Task: estimate the GGA-PBEsol result for tetragonal Ba$_{2}$CuTeSe$_{6}$ (I4/m, tetragonal).
Answer: C$_{33}$ 60.51 GPa, C$_{44}$ 9.85 GPa, Poisson's ratio (Voigt–Reuss–Hill average) 0.361, longitudinal wave velocity of the polycrystalline aggregate 3.416 km/s, transverse wave speed c$_{T}$ in a polycrystalline solid 1.595 km/s and θ$_{D}$^el 175.0 K